Within hybrid DFT (HSE06), the Y–N complex (Y_Hf–N_O) in monoclinic HfO2 (charge +3, spin 1/2, on the O site with 3 Hf at a mean 2.08 Å, about C1 symmetry, nucleus: Hf with 7 O at 2.02 to 2.26 Å and 1 N at 2.58 Å, 2.58 Å from the atom with the most spin) is found to have a net unpaired spin inside the atomic Voronoi polyhedron of 0.001 electrons and a d-orbital spin population in the atom's PAW sphere of -0.001 electrons.
A pair made of vanadium replacing Si and Mg replacing Si in 4H-SiC [P63mc] (4H polytype, charge 0, spin 1/2, on the hexagonal site of Si and the quasi-cubic site of Si, about C1 symmetry, nucleus: Si with 4 C at 1.85 to 1.89 Å, 1.85 Å from the atom with the most spin, the lower in isotropic coupling's size of 2 such) was studied in DD-PBE0 on HSE06 geometries, where its net unpaired spin inside the atomic Voronoi polyhedron equals 0.002 electrons.